Computed values

Calculations on tetragonal Cu2GaBTe4 (I-4) (-1% uniaxial strain parallel to [100]) with r²SCAN (remark: doubtful) yield a relative permittivity εr (electronic contribution, averaged over directions) of 11.35 and a mean long-wavelength refractive index of 3.369.
Calculations on monoclinic SiGeO4 (C2/c) with PBEsol yield a relative permittivity εr (electronic contribution, averaged over directions) of 2.917 and a mean long-wavelength refractive index of 1.708.
With PBEsol, we obtain for monoclinic CaMgSe2 (C2/m) a relative permittivity εr (electronic contribution, averaged over directions) of 4.954 and a mean long-wavelength refractive index of 2.226.
With r²SCAN, we obtain for Ca2Br3F (Pn-3m) a relative permittivity εr (electronic contribution, averaged over directions) of 3.084, a mean long-wavelength refractive index of 1.756 and a birefringence Δn (ne − no) of 0.000.
Calculations on Ca2Ga2Al2Se7S (Pm) with PBEsol (remark: doubtful) yield a relative permittivity εr (electronic contribution, averaged over directions) of 6.161 and a mean long-wavelength refractive index of 2.482.
With r2SCAN+D3(BJ)-ATM, we obtain for monoclinic Li2HfO3 (C2/m) a relative permittivity εr (electronic contribution, averaged over directions) of 3.595 and a mean long-wavelength refractive index of 1.896.
Calculations on rhombohedral Ba2SrCaBi2Br2 (R3m) with r2SCAN+D4 yield a relative permittivity εr (electronic contribution, averaged over directions) of 5.535, a mean long-wavelength refractive index of 2.353 and a birefringence Δn (ne − no) of -0.148.
Calculations on triclinic Sr2Ga2Al2Te5S3 (P1) with PBEsol yield a relative permittivity εr (electronic contribution, averaged over directions) of 7.264 and a mean long-wavelength refractive index of 2.695.
Calculations on Ba2SrWO6 (C2/m) with r2SCAN+D3(BJ)-ATM yield a relative permittivity εr (electronic contribution, averaged over directions) of 4.103 and a mean long-wavelength refractive index of 2.026.
With r2SCAN+D4, we obtain for Ca3Mg3N4 (C2) (remark: doubtful) a relative permittivity εr (electronic contribution, averaged over directions) of 6.056 and a mean long-wavelength refractive index of 2.461.
Calculations on triclinic In3GaS4Te2 (P1) with PBEsol (remark: doubtful) yield a relative permittivity εr (electronic contribution, averaged over directions) of 7.356 and a mean long-wavelength refractive index of 2.712.
Calculations on monoclinic Cu2CdSiTe3Se (Cm) with AK13 (remark: doubtful) yield a relative permittivity εr (electronic contribution, averaged over directions) of 9.051 and a mean long-wavelength refractive index of 3.009.